Computed values

When F<sub>2</sub> on fluorinated m-ZrO<sub>2</sub>(-111), surface F density 18.0 × 10¹⁴ cm⁻² (0.75 intact molecules per nm²) is calculated with r2SCAN+rVV10 (remark: the surface is metastable, as it has a lower form; at best metastable, as a reacted form is lower in r2SCAN+rVV10), the shortest adsorbate-surface F(ads)···Zr(surf) contact (non-bonded) is 3.22 Å and the largest Δr(F–F) upon adsorption is 0.004 Å.